DFT results

Cu (Fm-3m), cleavage through a sheet of Ag on Cu sites in the (111) plane, 6.03 Ag per nm² or 1 per 3 primitive cells of the plane, neutral cell, cut between atomic planes 2.06 Å apart by r2SCAN+rVV10 on r2SCAN geometries (remark: the same calculation in r2SCAN missed its lab check) → change in relaxed ideal work of fracture per Ag atom (energy at the new surface minus that in the bulk, negative if embrittling) -0.54 eV, relative change in relaxed cleavage energy compared with the pristine crystal -14.0 %